DFT results

Cl_C-Al_Si in 4H-SiC (4H polytype, charge +2, on the Si site with 4 C at 1.88 to 1.89 Å and the C site with 4 Si at 1.89 Å) was studied in r²SCAN (remark: such values missed their lab check), where its average change in carbon 1s binding energy from its perfect-crystal value for 3 atoms 2.3 Å from the defect center (initial-state approximation) equals 0.12 eV, its average change in silicon 2p binding energy from its perfect-crystal value for 3 atoms 2.9 Å from the defect center (initial-state approximation) equals 1.70 eV, its average change in carbon 1s binding energy from its perfect-crystal value for 5 atoms 3.3 Å from the defect center (initial-state approximation) equals 1.03 eV, its average change in silicon 2p binding energy from its perfect-crystal value for 3 atoms 3.7 Å from the defect center (initial-state approximation) equals 0.53 eV, its initial-state C 1s core-level binding energy shift relative to the pristine crystal for an atom 3.7 Å from the defect center equals 0.90 eV and its average change in carbon 1s binding energy from its perfect-crystal value for 3 atoms 4.2 Å from the defect center (initial-state approximation) equals 1.08 eV.